Calculated properties

Crystal  Symmetry  Functional  Result
K4PbTe3  I4/mcm  DFT-LDA  effective mass of electrons 0.11 m_0
B5AlN6  R3  DFT (PBE)  atomic volume 6.7 Å3/atom